When cubic rubidium potassium bromide (Rb3KBr4) (space group Pm-3m) is calculated with r2SCAN, the density is 3.17 g/cm³, the energy above competing phases is 6 meV/atom and the cohesive energy is 3.03 eV/atom.

When monoclinic chromium vanadium molybdenum oxide (Cr2VMoO8) (space group C2) is calculated with r2SCAN+U, the energy of formation is -2.24 eV/atom.

When CsUOCl4 (space group P4/mcc) is calculated with r2SCAN, the calculated band gap is 1.60 eV.

We ran r2SCAN on Ta3GaC2 (space group P63/mmc) and found that its energy of formation is -0.63 eV/atom.